Q: What does r2SCAN give for GaAlN2 [Pna21]?
A: The calculated band gap is 3.59 eV.

Q: What does HSE06 give for the YHOSe (100) surface [P21/m] (10.3 Å film)?
A: The calculated band gap is 3.23 eV.